Computed values

crystal, space group, case, theory, result
Ba4MnTaO8(010) slab, Cmmm, "outermost layer Ba2O2, subsurface MnTaO4", r²SCAN+U, change in distance of the outermost Ba atoms from the slab midplane on relaxation -0.01 Å; change in distance of the outermost O atoms from the slab midplane on relaxation -0.02 Å
Ca3Cu2Zn2As4(01-13) slab, P-3m1, "outermost layer Zn, subsurface As", r2SCAN, change in distance of the outermost Zn atoms from the slab midplane on relaxation -0.51 Å